DFT results

crystal	space group	case	theory	remark	result
Al₃As₂Sb	Imm2	+1.5% biaxial strain parallel to (010)	GGA-PBEsol	-	lowest zone-center optical phonon frequency (negative if imaginary) 73.07 1/cm; lattice thermal conductivity (κxx + κyy + κzz)/3 at room temperature 34.02 W/mK; average lattice thermal conductivity of the isotopically pure crystal at room temperature 34.52 W/mK
MnRuNiAl intermetallic	F4̄3m	-	SevenNet-0 (machine-learned potential)	-	lowest zone-center optical phonon frequency (negative if imaginary) 127.9 1/cm
MgRh₂ZnGa₂ intermetallic	P3̄m1	-	GGA-PBEsol	-	lowest zone-center optical phonon frequency (negative if imaginary) 79.90 1/cm; ρab (phonon-limited, 300 K) 17.89 uOhm cm; ρph(300 K) along c 28.09 uOhm cm; EPC constant λ 0.603; average distance an electron travels between collisions at room temperature 5.249 nm
BaSb2Al2O7	R32	+2.4% uniaxial strain along [11-20]	GGA-PBEsol	-	lowest zone-center optical phonon frequency (negative if imaginary) 42.02 1/cm; direction-averaged optical dielectric constant 3.513; static refractive index n(0) averaged over directions 1.874
Hf6CuAg5	Cmm2	-	PET-OMat-S (machine-learned potential)	-	lowest zone-center optical phonon frequency (negative if imaginary) 55.66 1/cm
Ti₂ZnN (titanium zinc nitride)	P6₃/mmc	+2% biaxial strain parallel to (0001)	r²SCAN	-	lowest zone-center optical phonon frequency (negative if imaginary) 84.05 1/cm
Na₃Sr₃AsSb₂	P6̄2m	at 3 GPa	PET-OMat-S (machine-learned potential)	-	lowest zone-center optical phonon frequency (negative if imaginary) 88.43 1/cm
Mn3Pt	P63/mmc	on the lattice of Mn3Pb	GGA-PBEsol	doubtful: the cells may be in different spin or electronic states, so their differences needn't come from the stated change	lowest zone-center optical phonon frequency (negative if imaginary) 33.85 1/cm
AlGa₃N₄ (aluminum gallium nitride)	Pmm2	-	GGA-PBEsol	-	lowest zone-center optical phonon frequency (negative if imaginary) 146.8 1/cm; direction-averaged optical dielectric constant 5.570; static refractive index n(0) averaged over directions 2.360
Y2CuGa3	Cm	-	PET-OMAD-S (machine-learned potential)	-	lowest zone-center optical phonon frequency (negative if imaginary) 60.05 1/cm
Ga₂AlAs₃ (gallium aluminum arsenide)	P31m	-	r²SCAN	-	lowest zone-center optical phonon frequency (negative if imaginary) 65.44 1/cm; lattice thermal conductivity (κxx + κyy + κzz)/3 at room temperature 32.89 W/mK; phonon thermal conductivity perpendicular to the c-axis at room temperature 33.39 W/mK; lattice thermal conductivity κL along c at room temperature 31.87 W/mK; average lattice thermal conductivity of the isotopically pure crystal at room temperature 33.43 W/mK
Sr₂NbSnO₆ (strontium niobium tin oxide)	I4/m	-	PET-OMat-S (machine-learned potential)	-	lowest zone-center optical phonon frequency (negative if imaginary) -81.84 1/cm
Sm₂ZnGa intermetallic	P4/mmm	-	PET-OMat-S (machine-learned potential)	-	lowest zone-center optical phonon frequency (negative if imaginary) 74.84 1/cm
ZnTlAlSe₃Te	P1	-1.5% biaxial strain parallel to (001)	PET-MAD-S 1.6 (machine-learned potential)	-	lowest zone-center optical phonon frequency (negative if imaginary) 56.81 1/cm
LaScAl₂ intermetallic	Fm3̄m	-	PET-OMAD-S (machine-learned potential)	-	lowest zone-center optical phonon frequency (negative if imaginary) 167.5 1/cm
Sr2TeI2	P-3m1	+1% biaxial strain in the (0001) plane	r²SCAN+D3(BJ)	-	lowest zone-center optical phonon frequency (negative if imaginary) 44.96 1/cm